Calculated properties

Q: What does PET-OMAD-S (machine-learned potential) give for K2SnGeSb2 (P3m1, no. 156) (2 + 2 superlattice)?
A: The V/N is 33.4 A^3/atom.

Q: What does PET-OMat-S (machine-learned potential) give for Hg2MgZnS4 (P3m1, no. 156) (2 + 2 superlattice)?
A: The V/N is 24.2 A^3/atom.